1. MnZrF₆ (R3̄): PBEsol+U (remark: doubtful: it relaxed to a cell whose proportions differ from the given one's by over 8%) elastic constant C44 43.06 GPa, Poisson's ratio (Hill average) 0.189, longitudinal speed of sound in a polycrystal 3.979 km/s, transverse speed of sound in a polycrystal 2.464 km/s, elastic Debye temperature 330.7 K
2. Nb₃MoAl₂B₂ (P3m1): PET-OMat-S (machine-learned potential) elastic constant C44 124.1 GPa, Poisson's ratio (Hill average) 0.247, longitudinal speed of sound in a polycrystal 6.736 km/s, transverse speed of sound in a polycrystal 3.903 km/s, elastic Debye temperature 522.7 K
3. Al4SnSiTe2 (I-4): PET-OMat-S (machine-learned potential) elastic constant C44 30.24 GPa, Poisson's ratio (Hill average) 0.275, longitudinal speed of sound in a polycrystal 4.636 km/s, transverse speed of sound in a polycrystal 2.583 km/s, elastic Debye temperature 278.9 K
4. TiCuPd (P6/mmm): PET-OMAD-S (machine-learned potential) elastic constant C44 13.13 GPa, Poisson's ratio (Hill average) 0.402, longitudinal speed of sound in a polycrystal 4.807 km/s, transverse speed of sound in a polycrystal 1.943 km/s, elastic Debye temperature 271.4 K
5. Sc₂HfO (P6₃/mmc): MACE-MPA-0 (machine-learned potential) elastic constant C44 56.78 GPa, Poisson's ratio (Hill average) 0.261, longitudinal speed of sound in a polycrystal 5.506 km/s, transverse speed of sound in a polycrystal 3.134 km/s, elastic Debye temperature 402.6 K
6. Mg2ScN (R-3m): PET-OMat-S (machine-learned potential) elastic constant C44 17.28 GPa, Poisson's ratio (Hill average) 0.300, longitudinal speed of sound in a polycrystal 6.229 km/s, transverse speed of sound in a polycrystal 3.328 km/s, elastic Debye temperature 423.8 K
7. hexagonal TaB₂, constrained to the MoB₂ lattice: PET-OMat-S (machine-learned potential) elastic constant C44 247.5 GPa, Poisson's ratio (Hill average) 0.243, longitudinal speed of sound in a polycrystal 6.639 km/s, transverse speed of sound in a polycrystal 3.868 km/s, elastic Debye temperature 618.8 K [lab value: unstrained TaB2 (P6/mmm): Debye temperature 545 K]
8. Co5Pd2Ni (R3m): PET-OMat-S (machine-learned potential) elastic constant C44 73.29 GPa, Poisson's ratio (Hill average) 0.296, longitudinal speed of sound in a polycrystal 5.590 km/s, transverse speed of sound in a polycrystal 3.010 km/s, elastic Debye temperature 435.1 K
9. PtNiPb₂O₆ (R3): PET-OMat-S (machine-learned potential) elastic constant C44 35.57 GPa, Poisson's ratio (Hill average) 0.335, longitudinal speed of sound in a polycrystal 3.927 km/s, transverse speed of sound in a polycrystal 1.956 km/s, elastic Debye temperature 277.8 K
10. Ti4Ir3 (R-3): PET-OMat-S (machine-learned potential) elastic constant C44 30.13 GPa, Poisson's ratio (Hill average) 0.426, longitudinal speed of sound in a polycrystal 4.399 km/s, transverse speed of sound in a polycrystal 1.582 km/s, elastic Debye temperature 216.2 K
11. Nb₄Ta₃Mo₂ (P3̄m1): r2SCAN meta-GGA elastic constant C44 53.13 GPa, Poisson's ratio (Hill average) 0.394, longitudinal speed of sound in a polycrystal 4.751 km/s, transverse speed of sound in a polycrystal 1.989 km/s, elastic Debye temperature 258.6 K
12. Y₃Ni₂Cu₃ (P6̄2m): MACE-MPA-0 (machine-learned potential) elastic constant C44 36.65 GPa, Poisson's ratio (Hill average) 0.326, longitudinal speed of sound in a polycrystal 4.136 km/s, transverse speed of sound in a polycrystal 2.103 km/s, elastic Debye temperature 264.3 K
13. MgTaPt₆ (P4/mmm): EAM (force field) elastic constant C44 50.46 GPa, Poisson's ratio (Hill average) 0.423, longitudinal speed of sound in a polycrystal 3.501 km/s, transverse speed of sound in a polycrystal 1.277 km/s, elastic Debye temperature 172.1 K
14. Ir₄Pt₅ (I4/mmm): PET-OMat-S (machine-learned potential) elastic constant C44 122.2 GPa, Poisson's ratio (Hill average) 0.332, longitudinal speed of sound in a polycrystal 4.328 km/s, transverse speed of sound in a polycrystal 2.171 km/s, elastic Debye temperature 293.3 K
15. Cs₄RbAuO₂Te (P4/mmm), constrained to the Cs₄RbAuO₂Se lattice: SevenNet-0 (machine-learned potential) elastic constant C44 5.54 GPa, Poisson's ratio (Hill average) 0.323, longitudinal speed of sound in a polycrystal 2.417 km/s, transverse speed of sound in a polycrystal 1.237 km/s, elastic Debye temperature 122.7 K
16. Fe6CoPt2Ni3 (P4mm): PET-OMat-S (machine-learned potential) elastic constant C44 117.2 GPa, Poisson's ratio (Hill average) 0.296, longitudinal speed of sound in a polycrystal 5.115 km/s, transverse speed of sound in a polycrystal 2.752 km/s, elastic Debye temperature 398.6 K